First-principles data

With DFT-r2SCAN, we obtain for Y2ScAlS6 (R3) a mean electron effective mass of 1.30 electron masses.

Calculations on Bi2Br8Mn (C2/m) with r2SCAN+U+rVV10 yield a mean electron effective mass of 0.67 electron masses.

Calculations on C54 Al2Ru with DFT-r2SCAN yield a mean electron effective mass of 1.30 electron masses.

With r2SCAN+rVV10, we obtain for Br3NPrY (C2/m) a mean electron effective mass of 1.50 electron masses.